First-principles data

With PBE+D3(BJ), we obtain for TiZrHf2S8 [No. 10] (under uniaxial strain of +1.5% in the [010] direction) a lowest optical phonon frequency at Γ (imaginary shown as negative) of 15.88 cm^-1.